Formula & System & Method & Remark & Lower limit of log10 of the uptake-rate ratio Mo(110)/AlN at 150 °C & Lower limit of log10 of the uptake-rate ratio Mo(110)/AlN at 250 °C & Lower limit of log10 of the uptake-rate ratio Mo(110)/AlN at 350 °C & Upper bound on log10 of the uptake-rate ratio, Mo(110) to AlN, at 150 °C & Upper bound on log10 of the uptake-rate ratio, Mo(110) to AlN, at 250 °C & Upper bound on log10 of the uptake-rate ratio, Mo(110) to AlN, at 350 °C \\
\hline
clean Mo(110) versus NH$_{2}$-terminated AlN(0001) with one quarter of the top Al atoms carrying NH$_{3}$ instead & initial uptake of bis(acetylacetonato)dioxomolybdenum with no inhibitor, at 10 Pa precursor & transition-state theory on optB88-vdW//r²SCAN+rVV10 (no better than guessing on published processes) & r2SCAN+rVV10 missed its lab check on sticking probabilities; first steps on ideal surfaces, not a film's selectivity; the limits are for a further step that takes 1 s or no time; this approach missed its lab check on selectivity; uptake on AlN may be too high; uptake on Mo(110) may be too high & 9.8 & 9.5 & 9.2 & 12.6 & 14.2 & 13.3 \\